Co2GeO3 (P-1) was studied in r²SCAN+U shifted to the HSE06 gap, where its calculated absorption onset relative to the band gap equals 0.25 eV, its energy at which direct absorption first reaches 10 per micrometre equals 3.23 eV, its direct optical absorption coefficient α at λ = 589 nm equals 0.00 per μm and its ideal solar cell efficiency for a 0.5 μm thick absorber with direct absorption only equals 6.2 %. Within r²SCAN+rVV10 shifted to the HSE06 gap, K2SeBr6 (P4/mnc) is found to have a calculated absorption onset relative to the band gap of 0.36 eV, an energy at which direct absorption first reaches 10 per micrometre of 2.97 eV, a direct optical absorption coefficient α at λ = 589 nm of 0.00 per μm and an ideal solar cell efficiency for a 0.5 μm thick absorber with direct absorption only of 5.6 %.